DFT results

polonium (10-10) (R-3m) (t_film = 12.4 Å) was studied in DFT-r2SCAN (remark: doubtful), where its surface formation energy equals 0.12 J/m².

Within PET-MAD-S 1.6 (machine-learned potential), neutral V_C (next to 6 Hf) in Hf3TiC2N2 (C2/m) (relative to the pure elements, supercell of 48 atoms) is found to have a ΔE_f of 1.48 eV.

InAlSe2 (C2/c) was studied in DFT-PBEsol, where its mean atomic volume equals 25.0 Å³ per atom.

PtPd3Ge2Si2 (P4mm) was studied in PET-OMat-S (machine-learned potential), where its mean atomic volume equals 15.4 Å³ per atom.

KVCl6 (F-43m) was studied in DFT-PBEsol, where its G_Hill equals 2.89 GPa, its aggregate Young's modulus Y (VRH) equals 7.84 GPa, its C11 equals 11.21 GPa, its C12 equals 8.04 GPa and its C44 equals 4.31 GPa.

ScAgZn2 (110) (Fm-3m) (t_film = 9.0 Å) was studied in r2SCAN+SOC (remark: doubtful: it includes the strain energy of another functional's geometry), where its surface formation energy equals 1.24 J/m².

InSn5 (010) (Cmmm) (t_film = 14.4 Å) was studied in DFT-HSE06, where its computed bandgap energy equals 0.00 eV.

NbVO5 (010) (P2_1/m) (t_film = 3.7 Å) was studied in DFT-HSE06, where its ionization energy equals 8.10 eV.

Neutral Sc_Te (site 2 of 3) in Sc4SiTe3 (P2/c) (32 atoms per supercell) was studied in DFT-r2SCAN, where its average outward movement of the atoms coordinating the defect site equals 0.017 Å and its greatest distance moved by any host atom equals 0.685 Å.

Sr2In2Al (C2/m) was studied in r2SCAN+rVV10, where its formation energy equals -0.50 eV per atom.

Ta_Zr in Zr4NiCu (I422) (1 out of 16) was studied in DFT-r2SCAN, where its D(E) averaged from about 0.4 eV below to about 0.4 eV above E_F equals 1.086 states/eV per atom.

delta-titanium nitride was studied in optB88-vdW, where its D(E) averaged from about 0.4 eV below to about 0.4 eV above E_F equals 0.430 states/eV per atom.

Se substituting for S (site 2 of 3) in InGaS3 (P61) (1 in 18) was studied in r2SCAN+D4 (remark: doubtful: it includes the strain energy of another functional's geometry), where its substitutional energy equals 0.29 eV.

As measured, bulk PbO2 (β, P42/mnm) has an optical gap of 1.7 eV. Within SCAN+rVV10, lead dioxide (001) (Pnnm) (t_film = 8.5 Å) is found to have a computed bandgap energy of 0.15 eV.

Within DD-RSH-CAM, elpasolite Rb2NaCuF6 is found to have a computed electronic gap between occupied and empty levels of 8.886 eV and a largest on-site spin moment of 1.510 μB.

Within DFT-PBEsol, Sc2Hf2PdPt11 (I4/mmm) is found to have a formation energy of -1.10 eV per atom.

Within optB88-vdW, neutral Au_Pd in Pd2Au3In3 (P31m) (relative to the pure elements, supercell of 24 atoms) (remark: doubtful: it includes the strain energy of another functional's geometry) is found to have a ΔE_f of 1.02 eV.

Sn_As in Zn3AsCl3 (Pm) (1 out of 4) was studied in DFT-r2SCAN, where its unit-cell parameter a equals 6.714 Å, its length of lattice vector b equals 3.938 Å, its unit-cell edge length c equals 6.943 Å, its mean dopant–neighbour distance over the 4 closest atoms equals 2.527 Å and its relative change in mean atomic volume equals 3.257 %.

C_B in a sheet of boron monoselenide (1 out of 32) was studied in DFT-r2SCAN, where its net spin magnetisation per cell equals 1 μB and its largest on-site spin moment equals 0.238 μB.

Within DFT-PBEsol, the (100) surface of In3Al2P3As2 (Imm2) (4.1 Å film) is found to have a surface formation energy of 0.59 J/m².

Rh5Pt2 (100) (I4/mmm) (t_film = 6.7 Å) was studied in BLYP, where its computed bandgap energy equals 0.00 eV.

Ta4Mo (I4/m) was studied in EAM (force field) (remark: without LO-TO splitting), where its ω_max(Γ) equals 187 cm^-1.

Neutral V_Nb (14-fold site) in Ti4Nb3Pt2 (P-3m1) (relative to the pure elements, supercell of 36 atoms) was studied in DFT-PBEsol, where its ΔE_f equals 2.23 eV.

Within r2SCAN+D3(BJ)-ATM, Au_Ru in Sc4RuZnGa2 (R-3m) (1 out of 4) is found to have a D(E) averaged from about 0.4 eV below to about 0.4 eV above E_F of 0.449 states/eV per atom.